* MoSbI in P-6m2: rev-vdW-DF2 ρ 7.877 g/cm^3, mean nearest-neighbour distance 2.793 Å, lattice constant a 3.425 Å, unit-cell parameter c 14.30 Å, mean bond length between the Mo site and its 6 nearest neighbours 2.793 Å
* barium strontium mercury arsenide (BaSrHgAs2) in P3m1: PBEsol ρ 6.375 g/cm^3, mean nearest-neighbour distance 2.987 Å, lattice constant a 4.608 Å, unit-cell parameter c 8.151 Å, mean bond length between the Hg site and its 3 nearest neighbours 2.745 Å
* nickel cobalt silicide (NiCo2Si2) in P3m1: LDA ρ 6.844 g/cm^3, mean nearest-neighbour distance 2.253 Å, lattice constant a 3.723 Å, unit-cell parameter c 4.703 Å, average distance from the Si site to the atoms in its nearest-neighbour shell 2.390 Å
* Ni2PF in P3m1: PBEsol ρ 5.872 g/cm^3, mean nearest-neighbour distance 1.981 Å, lattice constant a 2.822 Å, unit-cell parameter c 6.862 Å, mean bond length between the F site and its 4 nearest neighbours 2.141 Å
* Pb2TeSeO6 in Pm: PBEsol ρ 7.356 g/cm^3, mean nearest-neighbour distance 1.944 Å, lattice constant a 4.420 Å, lattice constant b 5.672 Å, unit-cell parameter c 6.688 Å, lattice parameter β (conventional cell) 105.1 deg
* BSb in Fmm2: rev-vdW-DF2 ρ 4.798 g/cm^3, mean nearest-neighbour distance 2.149 Å, lattice constant a 3.749 Å, lattice constant b 7.593 Å, unit-cell parameter c 6.447 Å, mean bond length between the Sb site and its 3 nearest neighbours 2.157 Å
* Li-Rh-Ni-Bi compound LiRhNiBi in F-43m: PBEsol ρ 10.49 g/cm^3, mean nearest-neighbour distance 2.687 Å, lattice constant a 6.206 Å, mean bond length between the Ni site and its 8 nearest neighbours 2.687 Å
* gallium aluminum phosphide (GaAlP2) in R3m: PBEsol ρ 3.246 g/cm^3, mean nearest-neighbour distance 2.361 Å, lattice constant a 3.857 Å, unit-cell parameter c 18.90 Å, mean bond length between the P site and its 4 nearest neighbours 2.362 Å